YFe₄Ga₈ (space group I4/mmm)
functional: DFT-r2SCAN
mean Bader atomic volume of yttrium: 15.2 Å³
mean Bader atomic volume of iron: 13.1 Å³
mean Bader atomic volume of gallium: 15.6 Å³

Sc₄AlC₂Sb (space group P6̄m2)
functional: DFT-r2SCAN
mean Bader atomic volume of scandium: 10.9 Å³
mean Bader atomic volume of aluminum: 31.7 Å³
mean Bader atomic volume of carbon: 17.9 Å³
mean Bader atomic volume of antimony: 31.5 Å³

tricopper arsenide (Cu₃As) (space group Pmmn)
functional: DFT-r2SCAN
mean Bader atomic volume of copper: 11.4 Å³
mean Bader atomic volume of arsenic: 17.1 Å³

Zr₃NbAl₈ (space group R3m)
functional: DFT-r2SCAN
mean Bader atomic volume of zirconium: 16.9 Å³
mean Bader atomic volume of niobium: 20.2 Å³
mean Bader atomic volume of aluminum: 16.8 Å³

Cs₄PtTe (space group P4/mmm)
functional: DFT-r2SCAN
mean Bader atomic volume of cesium: 41.9 Å³
mean Bader atomic volume of platinum: 51.1 Å³
mean Bader atomic volume of tellurium: 64.7 Å³

Hf₂Co₃Si₄ (space group Pbcn)
functional: DFT-r2SCAN
mean Bader atomic volume of hafnium: 12.7 Å³
mean Bader atomic volume of cobalt: 12.7 Å³
mean Bader atomic volume of silicon: 13.4 Å³

CoNi₂Ga₄ (space group I4/mmm)
functional: DFT-r2SCAN
mean Bader atomic volume of cobalt: 12.4 Å³
mean Bader atomic volume of nickel: 12.8 Å³
mean Bader atomic volume of gallium: 13.6 Å³

KMnTiCl6 (space group C2/c)
functional: r2SCAN+U+rVV10
mean Bader atomic volume of potassium: 21.6 Å³
mean Bader atomic volume of manganese: 11.2 Å³
mean Bader atomic volume of titanium: 9.5 Å³
mean Bader atomic volume of chlorine: 32.4 Å³

YBi15O24 (space group Pm)
functional: DFT-r2SCAN
mean Bader atomic volume of yttrium: 14.0 Å³
mean Bader atomic volume of bismuth: 21.1 Å³
mean Bader atomic volume of oxygen: 14.7 Å³

C₁₀H₁₄GeN₆O₄ (space group C2/c)
functional: r2SCAN+rVV10
mean Bader atomic volume of germanium: 6.4 Å³
mean Bader atomic volume of carbon: 9.7 Å³
mean Bader atomic volume of oxygen: 14.2 Å³
mean Bader atomic volume of nitrogen: 14.9 Å³
mean Bader atomic volume of hydrogen: 6.4 Å³

Li₃Cu₂O₄ (space group C2/m)
functional: DFT-r2SCAN
mean Bader atomic volume of lithium: 3.0 Å³
mean Bader atomic volume of copper: 10.9 Å³
mean Bader atomic volume of oxygen: 14.1 Å³

Ca3Pd4Ge2 (space group C2/m)
functional: DFT-r2SCAN
mean Bader atomic volume of calcium: 14.4 Å³
mean Bader atomic volume of palladium: 24.5 Å³
mean Bader atomic volume of germanium: 23.0 Å³